DFT results

- L12 Ni3Ge (Pm-3m, No. 221), (211) facet: r2SCAN workfunction 4.6 eV
- Hf6CN2 (C2/m, No. 12), (131) facet: r2SCAN workfunction 3.4 eV
- TbRh2Si2 (I4/mmm, No. 139), (103) facet: r2SCAN workfunction 4.2 eV
- Ba3PdZn2 (C2/m, No. 12), (40-1) facet: r2SCAN workfunction 2.2 eV
- Nb6ReAu (Pm-3, No. 200), (210) facet: r2SCAN workfunction 4.1 eV
- AgSn2Se3 (C2/m, No. 12), (100) facet: r2SCAN+rVV10 workfunction 5.0 eV
- UMoSi (Pnma, No. 62), (101) facet: r2SCAN workfunction 3.0 eV
- tetragonal Mo2B, (112) facet: r2SCAN workfunction 3.9 eV
- BaPd2Sb2 (I4/mmm), (103) surface: r2SCAN workfunction 3.6 eV
- Mg2ZrSn (P4/nmm, No. 129), (103) facet: r2SCAN workfunction 3.6 eV
- Hf2Al (I4/mcm, No. 140), (001) facet: PBEsol workfunction 4.5 eV
- Zr2Ti2C3 (C2/m), (201) surface: r2SCAN workfunction 3.4 eV
- Dy5Zn3 (I4/mcm, No. 140), (112) facet: r2SCAN workfunction 3.0 eV
- SmPd2Al3 (P6/mmm, No. 191), (11-21) facet: r2SCAN workfunction 4.1 eV
- BaNiZn2 (Cmcm, No. 63), (112) facet, non-spin-polarized: r2SCAN workfunction 2.6 eV
- ZrTi2N (Cmmm, No. 65), (021) facet: r2SCAN workfunction 3.4 eV
- La3SnO2 (I4/mmm, No. 139), (105) facet: r2SCAN workfunction 2.3 eV
- HgSn4S8 (R-3m, No. 166), (0001) facet: r2SCAN+rVV10 workfunction 5.3 eV
- V6CrSi (Pm-3), (321) surface: r2SCAN workfunction 3.9 eV
- Ta2NbRu3 (Pmma), (001) surface: r2SCAN workfunction 4.4 eV
- Ti3N2 (R-3c), (01-12) surface: r2SCAN+rVV10 workfunction 3.2 eV
- TiNb7 (I4/mmm, No. 139), (116) facet: LDA workfunction 4.4 eV
- W3Al (Pm-3n, No. 223), (211) facet: r2SCAN workfunction 4.5 eV
- TiV2C3 (C2/m, No. 12), (10-1) facet: r2SCAN workfunction 4.0 eV